{"formula": "θ-CuAl2", "case": "yttrium-for-aluminum substitution (YAl)", "xc": "RPBE", "remark": "not checked against measurements", "relaxation volume [Å3]": 14.8, "slope of the defect formation energy versus biaxial strain in the (001) plane (tensile positive) [meV/%]": -14, "formation energy change per unit tensile strain under [100] uniaxial stress [meV/%]": -4}
{"formula": "bare W(110)", "case": "MoCl5 adsorbed on a full inhibitor layer of diethyl disulfide (bound by Et2S2 → 2 C2H5S*; 2.7 per nm²), 1.48 nm² cell, gas at 10 Pa", "xc": "transition-state theory on optB88-vdW//r2SCAN+rVV10", "remark": "not checked against measurements; the inhibitors move aside, over an unknown barrier; with estimated vibrations", "log10(equilibrium coverage) of the molecularly adsorbed species at 400 °C, as a fraction of sites and with reactions neglected": 0.0}
{"formula": "the gas-phase protolysis Ru(EtCp)(dmpd) + N2H4 → Ru(NH2NH)(dmpd) + EtCpH", "case": "EtCpH: 1-ethylcyclopentadiene, dmpd: 2,4-dimethylpentadienyl", "xc": "PBE0-D3(BJ)//ωB97X-D3(BJ)", "remark": "the same calculation in ωB97M-V missed its lab check on transition metals' reaction enthalpies", "heat of reaction ΔH at 298 K [kJ/mol]": 187.9}
{"formula": "gaseous Rh(OH)2⁺", "case": "singlet, cation of: dihydroxorhodium", "xc": "PBE0-D3(BJ)//ωB97X-D3(BJ)", "remark": "a ground state's spin is unsure", "singlet-to-triplet electronic energy change [eV]": -0.01, "quintet energy relative to the singlet without ZPE or thermal corrections [eV]": 0.17}
{"formula": "a-InGaZnO4 at a low density of 5.53 g/cm³", "case": "Ga atom (bonded to 5 O; 2.97 Å from the defect) at interstitial H (charge -1; as a hydroxyl; nearest metals Zn at 2.3 Å, Zn at 2.4 Å, Ga at 3.0 Å, In at 3.0 Å and Zn at 3.0 Å)", "xc": "LAK on r2SCAN geometries", "remark": "such values missed their lab check; a learned potential made the glass; metals trap two of the electrons, and in HSE06 such forms are almost never as stable as charge +1; includes a lasting rearrangement of the glass", "nuclear quadrupole coupling constant C_Q of ⁷¹Ga [MHz]": -17.7}
{"formula": "[Zn(C2H8N2)(H2O)4]2+ (solvent: water)", "case": "octahedral, singlet, ligand bound by 2 amine N; ligand, in any protonation state: ethylenediamine", "xc": "ωB97M-V/SMD//B3LYP-D4 with no outer waters", "q_IAO(Zn) [e]": 1.54, "intrinsic atomic orbital charge on the ethylenediamine ligand [e]": 0.21, "mean IAO charge of the aqua ligands [e]": 0.06, "highest IAO charge on any H atom [e]": 0.433}
{"formula": "rutile SnO2", "sg": "P42/mnm", "case": "interstitial Li", "xc": "r2SCAN with HSE06 band edges + a hydrogenic model with r2SCAN's band mass", "remark": "a lower state may be missing; the host's gap may be too narrow", "charge-state transition level (+/0) referenced to the VBM [eV]": 2.83, "charge-state transition level (+/0) under the CBM [eV]": 0.02}
{"formula": "clean Cu(111)", "case": "pyridine adsorbed, supercell area 0.88 nm², p_gas = 10 Pa", "xc": "transition-state theory on optB88-vdW//r2SCAN+rVV10", "remark": "not checked against measurements", "log10(equilibrium coverage) of the molecularly adsorbed species at 250 °C, as a fraction of sites and with reactions neglected": -5.0}
{"formula": "In2O3 (amorphous)", "case": "O atom (bonded to 4 In; 3.97 Å from the defect) at an O vacancy holding two H (charge 0; as two H on metals; the missing O was bonded to 4 In; nearest metals In at 1.8 Å, In at 2.4 Å, In at 2.5 Å, In at 3.1 Å and In at 3.7 Å)", "xc": "r²SCAN", "remark": "not checked against measurements; a learned potential made the glass; with the core hole its sign may differ", "O 1s XPS binding energy shift (initial-state approximation) referenced to the mean of all O sites in the defect-free film [eV]": -0.19, "initial-state chemical shift of the O 1s XPS binding energy from the same atom's defect-free value [eV]": -0.21}
{"formula": "dissociative (e,2e) reaction of gas-phase CClI3 leading to neutral CClI2 and the I⁺ ion", "xc": "B2GP-PLYP-D3(BJ)//ωB97X-D3(BJ)", "remark": "this method's mean absolute error is over its lab check's limit", "reaction threshold energy from thermochemistry at 0 K [eV]": 11.92}
{"formula": "MoCl4/BH3 process for Mo, MoCl4(g) + 4 BH3(g) → Mo(s) + 4 BH2Cl(g) + 2 H2(g)", "xc": "RPBE//rev-vdW-DF2", "remark": "this method missed its lab check, putting depositions too far uphill", "electronic energy of reaction [eV]": -2.84, "Gibbs reaction energy at 200 °C, all gases at 1 bar each [eV]": -3.39, "Gibbs reaction energy at 300 °C, all gases at 1 bar each [eV]": -3.49, "Gibbs reaction energy at 400 °C, all gases at 1 bar each [eV]": -3.59}
{"formula": "gas-phase dissociation ZnH(NMe2)⁺ → ZnH⁺ + NMe2", "xc": "ωB97M-V//ωB97X-D3(BJ)", "remark": "not checked against measurements", "dissociation energy D_0 [eV]": 3.22}